r²SCAN run on non-crystalline In-Ga oxide of metal composition In:Ga = 1:2, Ga atom (neighbours O at 1.83, 1.89, 1.94 and 1.99 Å; nearest metal Ga at 2.91 Å; 1.65 Å from the defect) at an O vacancy (charge +1; the missing O was bonded to 3 Ga; nearest metals Ga at 1.6 Å, Ga at 1.8 Å, Ga at 2.1 Å, In at 3.1 Å and Ga at 3.6 Å) (remark: not checked against measurements; a learned potential made the glass; it may ionize in a larger cell; this method's Ga and In couplings were 30 to 70% too small in two measured radicals; the isotropic part lacks core polarization; this form is never the stable one in HSE06) finished: isotropic ⁶⁹Ga hyperfine interaction A_iso = 750 MHz, principal value of A(⁶⁹Ga) with the smallest magnitude = 712 MHz, intermediate-magnitude principal value of the ⁶⁹Ga hyperfine tensor = 718 MHz, ⁶⁹Ga hyperfine principal value (largest in magnitude) = 819 MHz
HSE06 on r²SCAN geometries run on a-In–Ga–Zn–O with cation ratio In:Ga:Zn = 2:3:1, Ga atom (neighbours O at 1.87, 1.87 and 1.99 Å; nearest metal Ga at 2.82 Å; 1.98 Å from the defect) with the most spin in its sphere at an O vacancy holding one H (charge 0; as H on metal; the missing O was bonded to 2 In and 2 Ga; nearest metals Ga at 2.0 Å, Ga at 2.0 Å, In at 2.5 Å, In at 2.5 Å and In at 3.5 Å) (remark: not checked against measurements; a learned potential made the glass; this method's Ga and In couplings were 30 to 70% too small in two measured radicals; the isotropic part lacks core polarization; this form is never the stable one in HSE06) finished: isotropic ⁶⁹Ga hyperfine interaction A_iso = 3191 MHz, principal value of A(⁶⁹Ga) with the smallest magnitude = 3112 MHz, intermediate-magnitude principal value of the ⁶⁹Ga hyperfine tensor = 3114 MHz, ⁶⁹Ga hyperfine principal value (largest in magnitude) = 3348 MHz
r²SCAN run on non-crystalline In-Ga oxide of metal composition In:Ga = 1:5, Ga atom (neighbours O at 1.86, 1.91, 2.02 and 2.07 Å; nearest metal Ga at 2.82 Å; 1.81 Å from the defect) with the most spin in its sphere at an O vacancy with one H 3.3 Å away (charge 0; as H on metal; the missing O was bonded to 3 Ga; the metals nearest to the vacant site are Ga at 1.4 Å, Ga at 1.8 Å, Ga at 2.2 Å, Ga at 3.2 Å and Ga at 3.6 Å) (remark: not checked against measurements; a learned potential made the glass; this method's Ga and In couplings were 30 to 70% too small in two measured radicals; the isotropic part lacks core polarization; this form is never the stable one in HSE06) finished: isotropic ⁶⁹Ga hyperfine interaction A_iso = 1765 MHz, principal value of A(⁶⁹Ga) with the smallest magnitude = 1703 MHz, intermediate-magnitude principal value of the ⁶⁹Ga hyperfine tensor = 1704 MHz, ⁶⁹Ga hyperfine principal value (largest in magnitude) = 1888 MHz
r²SCAN run on non-crystalline Ga-Zn oxide of metal composition Ga:Zn = 1:2, Ga atom (neighbours O at 1.87, 1.89 and 1.90 Å; nearest metal Zn at 2.77 Å; 1.71 Å from the defect) with the most spin in its sphere at an O vacancy holding one H (charge 0; as H on metal; the missing O was bonded to 2 Ga and 1 Zn; nearest metals Ga at 1.7 Å, Ga at 2.0 Å, Zn at 2.1 Å, Zn at 2.5 Å and Zn at 3.4 Å) (remark: not checked against measurements; a learned potential made the glass; this method's Ga and In couplings were 30 to 70% too small in two measured radicals; the isotropic part lacks core polarization; this form is never the stable one in HSE06) finished: isotropic ⁶⁹Ga hyperfine interaction A_iso = 2119 MHz, principal value of A(⁶⁹Ga) with the smallest magnitude = 2057 MHz, intermediate-magnitude principal value of the ⁶⁹Ga hyperfine tensor = 2058 MHz, ⁶⁹Ga hyperfine principal value (largest in magnitude) = 2244 MHz